DFT results

Task: estimate the PET-OMat-S (machine-learned potential) result for a neutral Sn interstitial in CdZnSnGeO6 in R3 (40-atom cell, from the pure elements).
Answer: E_form 2.8 eV

Task: estimate the rSCAN result for neutral lithium in an interstitial position (Liᵢ) in PbBi₂TiO₆ in No. 146 (30-atom cell, μ_i = μ_i(pure element)) (remark: doubtful: it includes the strain energy of another functional's geometry).
Answer: E_form -0.7 eV

Task: estimate the DFT (r2SCAN) result for a neutral nitrogen interstitial (Nᵢ) in ZrSi₅N₈ in No. 82 (28-atom cell, μ_i = μ_i(pure element)) (remark: doubtful: it includes the strain energy of another functional's geometry).
Answer: E_form 2.4 eV

Task: estimate the DFT-PBE result for neutral lithium in an interstitial position (Liᵢ) in ordered In₀.₅Al₁.₅O₃ in No. 146 (40-atom cell, μ_i = μ_i(pure element)).
Answer: E_form 1.0 eV

Task: estimate the DFT (r2SCAN) result for a neutral O vacancy (next to 2 Ir) in Ba2IrO4 in I4/mmm (35-atom cell, from the pure elements).
Answer: E_form 3.5 eV

Task: estimate the PET-MAD-S 1.6 (machine-learned potential) result for a neutral sulfur vacancy (V_S) (5-fold site) in covellite CuS (36-atom cell, Cu-rich growth conditions).
Answer: E_form 2.2 eV

Task: estimate the SevenNet-l3i5 (machine-learned potential) result for a neutral nickel vacancy (V_Ni) (site 1 of 2) in CoNi₃Si₈ in No. 47 (24-atom cell, μ_i = μ_i(pure element)).
Answer: E_form 1.4 eV

Q: What does DFT (r2SCAN) give for a neutral Se-on-As antisite in Tl3AsSe3 in R3m (28-atom cell, from the pure elements)?
A: The E_form is 1.3 eV.